DFT results

We ran PET-OMAD-S (machine-learned potential) on a Bi atom occupying a Cu lattice site in cubic PtCu3 (Pm-3m) (sublattice concentration 1/24) and found that its substitutional energy is 0.81 eV.

We ran PBEsol on an Au atom occupying a Be lattice site in cubic Be3ZnTe4 (P-43m) (sublattice concentration 1/12) (remark: doubtful) and found that its substitutional energy is 1.19 eV.

We ran LDA on Te substituting for S in In2S3 (R-3c) (1 in 24) (remark: doubtful: it includes the strain energy of another functional's geometry) and found that its substitutional energy is 1.25 eV.

We ran r²SCAN+SOC on an Ir atom occupying an Ag lattice site in orthorhombic AgAlO2 (Pna21) (sublattice concentration 1/8) and found that its substitutional energy is 2.88 eV.

We ran PBEsol on Pd substituting for Ti in B11 TiAu (P4/nmm) (1 in 16) and found that its substitutional energy is 0.89 eV.

When a Pb atom occupying an Al lattice site in rhombohedral InAlSb2 (R3m) (sublattice concentration 1/7) is calculated with r2SCAN, the substitutional energy is 1.02 eV.

When a Ge atom occupying a Pb lattice site (site 1 of 3) in trigonal MgPb3Sn2S6 (P3m1) (sublattice concentration 1/9) is calculated with r2SCAN, the substitutional energy is 0.94 eV.

We ran OFR2 on a Cd atom occupying a Sc lattice site in NiAs-type ScTe (sublattice concentration 1/24) (remark: doubtful: it includes the strain energy of another functional's geometry) and found that its substitutional energy is 1.92 eV.

We ran r2SCAN on a Sn atom occupying a Sb lattice site in trigonal Ba3MnSb2O9 (P-3m1) (sublattice concentration 1/4) and found that its substitutional energy is -0.46 eV.

We ran HSE06 on a P atom occupying an As lattice site in rhombohedral Pb2AsI (R3m) (sublattice concentration 1/7) and found that its substitutional energy is 0.23 eV.

When a Cu atom occupying a Pt lattice site in cubic Rh7Pt (Fm-3m) (sublattice concentration 1/4) is calculated with PET-OMat-S (machine-learned potential), the substitutional energy is 0.49 eV.

When a Ta atom occupying a Nb lattice site in monoclinic TiNbWAl9 (Cm) (sublattice concentration 1/5) is calculated with HSE06, the substitutional energy is 0.47 eV.

When a Se atom occupying an O lattice site (site 1 of 3) in monoclinic MnZn2O3 (Cc) (sublattice concentration 1/18) is calculated with HSE06 (remark: doubtful: it includes the strain energy of another functional's geometry), the substitutional energy is 2.49 eV.

We ran SCAN on an I atom occupying a Te lattice site (site 2 of 7) in monoclinic Ge2Sb4SeTe7 (Pm) (sublattice concentration 1/14) (remark: doubtful: it includes the strain energy of another functional's geometry) and found that its substitutional energy is 0.20 eV.

When a Sb atom occupying a Zn lattice site in cubic Hg3ZnS4 (P-43m) (sublattice concentration 1/4) is calculated with PBEsol, the substitutional energy is 2.48 eV.

When a S atom occupying a Te lattice site in rhombohedral Cu3NbSe3Te (R3m) (sublattice concentration 1/4) is calculated with PBEsol, the substitutional energy is -0.72 eV.